DFT results

Task: estimate the r²SCAN result for O at the Σ13 (431)[-111] symmetric tilt grain boundary in bcc Mo (one solute atom per 1.01 nm²) (remark: not checked against measurements).
Answer: EFS^seg (interstitial site in bulk Mo, solute unmoved by the cleavage, negative = binding) -4.10 eV